At the ωB97X-D3(BJ) level, gaseous Fe(CO)4(NH3) (name: amminetetracarbonyliron) shows a shortest Fe-C distance (center to ligand) of 1.782 Å, a longest Fe-C distance (center to ligand) of 1.808 Å, a Fe-N distance of 2.089 Å, a smallest C-Fe-C angle of 91 degrees, a largest C-Fe-C angle of 120 degrees and a smallest C-Fe-N angle of 89 degrees.
According to r2SCAN on HSE06 geometries, interstitial H next to interstitial O in monoclinic ZrO2 [P21/c] (charge 0, spin 1/2, about C1 symmetry, nucleus: Zr with 8 O at 2.06 to 2.31 Å, 2.2 Å from the atom with the most spin) (remark: this charge is never the stable one; the isotropic part lacks core polarization; in a test radical the isotropic part was over 25% off the all-electron value) has an axial ⁹¹Zr hyperfine coupling b (A∥ = a + 2b) of 0.73 MHz.
According to r2SCAN+rVV10, Ta_W + H adatom pair in a suspended 2H-WSe$_{2}$ monolayer (remark: the same atoms are lower as another defect; not checked against measurements) has a binding energy (positive if they attract) (between neutral defects) of 1.37 eV.
According to PBEsol, OsAl [Pm-3m] (remark: not checked against measurements) has a Fermi surface area summed over both spins of 55.5 Å⁻², a mean Fermi velocity of 8.28 ×10⁵ m/s and a density of states at the Fermi level of 0.640 states/(eV atom).
At the r2SCAN level, Y-doped polar orthorhombic Hf$_{0.5}$Zr$_{0.5}$O$_{2}$ (Pca2₁) with Y on 6.25% of cation sites and charge-compensating vacancies on 1.56% of O sites (no applied stress, one quasirandom Hf$_{15}$Zr$_{15}$Y$_{2}$O$_{63}$ supercell, single-domain homogeneous reversal by way of the T phase (P4_2/nmc)) (remark: not checked against measurements) shows a switching barrier of 47.6 meV per formula unit, an energy of the reversed state relative to the start, with the dopants left in place of 16.3 meV per formula unit and a spontaneous polarization (half the charge switched along c) of 47.1 μC/cm².
According to RPBE//rev-vdW-DF2, the splitting of SiHN(CH$_{3}$)$_{2}$* into N(CH$_{3}$)$_{2}$* and SiH* on the NiSi$_{2}$(111) surface with silicon as the outermost layer (remark: not checked against measurements) has a reaction energy (each species adsorbed separately) of -0.12 eV.
According to rev-vdW-DF2, CH$_{3}$C(O)N* → CH$_{2}$C(O)N* + H* on Cu(111) has a C-H distance in the transition state (breaking bond) of 2.04 Å, a magnitude of the transition state's imaginary frequency (rigid slab) of 231 cm-1, a net Bader charge on the adsorbate in the transition state of -1.25 e and a zero-point correction to the forward barrier of -0.19 eV.
At the r2SCAN+rVV10 level, monoclinic Hf$_{0.5}$Zr$_{0.5}$O$_{2}$ (P21/c) with uncompensated O vacancies on 1.56% of O sites (in-plane cell vectors of the polar phase's (111) plane scaled by 0% biaxial strain, own orientation of lowest energy, one special quasi-random Hf$_{16}$Zr$_{16}$O$_{63}$ cell) (remark: not checked against measurements; the monoclinic phase is strongly distorted) shows a shortest edge of the pseudocubic cell of 5.070 Å, a middle edge of the pseudocubic cell of 5.182 Å and a longest edge of the pseudocubic cell of 5.392 Å.
According to transition-state theory on r2SCAN+rVV10, MoCl5 adsorbed on a full inhibitor layer of tris(dimethylamino)(methyl)silane (bound by SiMe(NMe2)3 → SiC5H15N2* + C2H6N*; 1.3 per nm²), less one molecule per cell, on clean W(110) surface (supercell area 1.48 nm², p$_{gas}$ = 10 Pa) (remark: not checked against measurements; with estimated vibrations) has a log10 of the equilibrium fractional coverage by the intact molecule, ignoring reactions (400 °C) of 0.0.
At the PBEsol ΔSCF on r2SCAN geometries level, an arsenic-on-silicon substitution (As$_{Si}$) in 4H-silicon carbide [P6$_{3}$mc, hexagonal] (4H polytype, charge +1, on the Si site with 4 C at 1.88 to 1.89 Å, atom: C with 3 Si at 1.90 to 1.91 Å and 1 As at 1.92 Å, 1.9 Å from the defect) (remark: such values missed their lab check) shows a core-level C 1s binding-energy shift (relative to the same site in the perfect crystal) of 1.05 eV and a core-level C 1s binding-energy shift (relative to the mean over C's sites in the perfect crystal) of 1.03 eV.
At the collision-limit rate theory on CCSD(T)//ωB97X-D3(BJ) level, the gas-phase protolysis HfF4 + N2H4 → Hf(NH2NH)F3 + HF (remark: the same calculation in ωB97M-V missed its lab check on rates; no saddle was found, and the real rate may be far lower; a second search found a slower path, over a saddle) shows a log10 of an upper bound on the rate constant in cm³ molecule⁻¹ s⁻¹ (100 °C, high-pressure limit) of -17.0, a log10 of an upper bound on the rate constant in cm³ molecule⁻¹ s⁻¹ (200 °C, high-pressure limit) of -15.4, a log10 of an upper bound on the rate constant in cm³ molecule⁻¹ s⁻¹ (300 °C, high-pressure limit) of -14.3 and a log10 of an upper bound on the rate constant in cm³ molecule⁻¹ s⁻¹ (400 °C, high-pressure limit) of -13.5.
At the r2SCAN-D4//ωB97X-D3(BJ) level, the ionizing electron–(CH$_{2}$SiH$_{3}$)$_{2}$ collision in the gas phase that yields the SiH$_{3}$CH$_{2}$CH$_{2}$ cation, a neutral SiH$_{3}$ fragment and 2 free electrons (parent molecule: 1,4-disilabutane) (remark: not checked against measurements) shows a thermochemical threshold energy at 0 K of 10.36 eV.
According to detailed balance with unit sticking on optB88-vdW//rev-vdW-DF2, adsorbed cyclo-C(CH$_{2}$CH$_{3}$)CH$_{2}$CH$_{2}$CHCHCH on the (0001) surface of ruthenium (remark: the same calculation in rev-vdW-DF2 missed its lab check on binding energies) has a log10 of the desorption rate constant in s⁻¹ (200 °C) of -6.6, a log10 of the desorption rate constant in s⁻¹ (300 °C) of -2.2 and a log10 of the desorption rate constant in s⁻¹ (400 °C) of 0.8.
According to PBEsol, wurtzite-structure Al$_{0.67}$Sc$_{0.33}$N with 8.33% of its cation sites occupied by Gd (zero pressure, one Al$_{28}$Sc$_{16}$Gd$_{4}$N$_{48}$ SQS, single-domain state) (remark: not checked against measurements) has a piezoelectric constant e33 of 2.67 C/m², a piezoelectric constant e31 of -0.73 C/m², a piezoelectric constant e15 of -0.29 C/m² and a piezoelectric constant e31,f of a clamped film of -2.65 C/m².
According to optB88-vdW//r2SCAN+rVV10, the reaction O-H* + MoO2Cl2 → O-MoO2Cl* + HCl at a full inhibitor layer of benzotriazole (bound by benzotriazole + OH* → C6H4N3* + H2O; 2.1 per nm²), less one molecule per cell, on amorphous SiO2 with 4.1 OH per nm² (1.45 nm² cell) (remark: not checked against measurements; one patch of a glass that a learned potential made; the reference layer relaxed to a lower form; the slab has a lower form) has a transition-state energy (relative to the separated reactants) of 0.18 eV, an activation barrier (from the adsorbed state) of 0.98 eV, a reaction energy (from the separated reactants to the adsorbed products) of -0.19 eV and a reaction energy (from the separated reactants to the separated products) of 0.20 eV.
At the ωB97X-D3(BJ) level, gaseous MoO(acac)⁻ (singlet, anion of: (acetylacetonato)oxomolybdenum) shows a zero-point energy of 3.098 eV.
According to ωB97M-V/SMD//B3LYP-D4, the aqueous cleavage of the Si-O bond of Si(OSi(OH)3)F2-OSi(OH)3 (a cluster model of SiO2) by water (associative pathway in pure water, 3 extra explicit H2O) (remark: this method missed its lab check) has an electronic energy of the reactant complex relative to the separated reactants of -59.4 kJ/mol, an electronic energy of the first transition state relative to the separated reactants (Si-O forms) of -38.8 kJ/mol, an electronic energy of the first intermediate relative to the separated reactants (adduct) of -52.6 kJ/mol, an electronic energy of the second transition state relative to the separated reactants (H transfer) of -29.4 kJ/mol, an electronic energy of the second intermediate relative to the separated reactants (adduct) of -34.6 kJ/mol and an electronic energy of the third transition state relative to the separated reactants (Si-O breaks and H transfer) of -17.5 kJ/mol.
According to rev-vdW-DF2, the reaction Al(CH3)2Cl* → Al(CH3)2* + Cl* on Al-terminated θ-CuAl2(001) precovered with 21.9 Cu per nm² (1.46 nm² cell) (remark: this method missed its lab check on clean surfaces' barriers; the surface itself rearranges; the layer rearranges into a lower form than its reference; an adsorbed state may be short-lived; the layer has a lower arrangement that the search missed; the barrier may be too high, as the path starts above the reactants' lowest state; counts from the reactant's rearranged layer; the top may be too high, as its layer is in a higher form than the reactant's; the layer is metastable) has a reverse activation barrier from the separately adsorbed products of 0.88 eV.
According to HSE06 ΔSCF on r2SCAN geometries, a phosphorus-on-oxygen substitution (P$_{O}$) in monoclinic hafnium oxide [P2$_{1}$/c, monoclinic] (charge +1, on the O site with 3 Hf at 2.04 to 2.14 Å, atom: P with 1 O at 1.78 Å and 3 Hf at 2.48 to 2.56 Å, part of the defect) (remark: such values missed their lab check, which had only other elements) has a core-level P 2p binding-energy shift (relative to P on Hf's site at charge +1) of -5.73 eV.
According to HSE06-D3//r2SCAN+rVV10, H$_{2}$S/h-BN (freestanding monolayer) (0.74 intact molecules per nm²) (remark: not checked against measurements) has an adsorption energy (negative if bound) of -0.19 eV.
According to ωB97X-D3(BJ), gaseous AlO(OH)⁺ (doublet, cation of: hydroxooxoaluminium) has a Hirshfeld charge on the Al atom of 1.22 e, a Hirshfeld charge on the lone O on the central Al of -0.14 e, a Hirshfeld charge on the hydroxo ligand of -0.09 e, a Hirshfeld spin population on the Al atom of 0.07, a Hirshfeld spin population on the lone O on the central Al of 0.93 and a Hirshfeld spin population on the hydroxo ligand of 0.00.
At the PBEsol level, wurtzite-structure Al$_{0.67}$Sc$_{0.33}$N with 8.33% of its cation sites occupied by Ga (film orientation (0001), biaxial strain 0%, one Al$_{28}$Sc$_{16}$Ga$_{4}$N$_{48}$ SQS, switching path: uniform, via layered hexagonal) shows a spontaneous polarization (half the charge switched along c) of 110.0 μC/cm².
According to HSE06 (partly with r2SCAN force constants) + T-matrix and Boltzmann transport, Al on Si's site in zinc-blende GeSi [F-43m] (ordered model, charge -1, no free-carrier scattering, 1e20 defects/cm³) (remark: the same calculation in r2SCAN missed its lab check on dopants that give free carriers; the change in the bonds probably reaches beyond the atoms calculated; the real, disordered material conducts heat much less well) has a mean phonon-defect scattering rate from the mass change alone (0.5 THz) of 2.2e-06 ns⁻¹, a mean phonon-defect scattering rate from the mass change alone (1 THz) of 3.7e-05 ns⁻¹, a mean phonon-defect scattering rate from the mass change alone (1.5 THz) of 0.00021 ns⁻¹, a mean phonon-defect scattering rate from the mass change alone (2 THz) of 0.00085 ns⁻¹, a mean phonon-defect scattering rate from the mass change alone (3 THz) of 0.011 ns⁻¹ and a mean phonon-defect scattering rate from the mass change alone (4 THz) of 0.012 ns⁻¹.
According to PBEsol, antipolar orthorhombic (Pbca) ZrO2 with Ce on 6.25% of the cation sites (clamped to the polar phase's (001) plane at -2% biaxial strain, in its own lowest orientation, one quasi-random Zr30Ce2O64 cell) (remark: not checked against measurements) has a calculated band gap (counting any defect levels) of 2.24 eV.